Computed values

Y3Pt8Cu (space group Cm), neutral Cu antisite on the Pt site (site 1 of 4), calculated in a cell of 36 atoms by PBEsol → mean outward displacement of first-shell atoms from the defect site -0.082 Å, largest host-atom relaxation distance 0.288 Å
Cs2Pb2STe2 (space group C2/m), neutral Pb-on-S antisite, 28-atom cell by r2SCAN → mean outward displacement of first-shell atoms from the defect site 0.376 Å, largest host-atom relaxation distance 0.430 Å
In3Al2P3Sb2 (space group Cm), neutral P vacancy defect (next to 1 Al and 3 In), calculated in a cell of 30 atoms by r2SCAN → mean outward displacement of first-shell atoms from the defect site -0.262 Å, largest host-atom relaxation distance 0.357 Å
Na3Ba3PBi2 (space group P31m), neutral Na vacancy, 27-atom cell by r2SCAN → mean outward displacement of first-shell atoms from the defect site -0.021 Å, largest host-atom relaxation distance 0.199 Å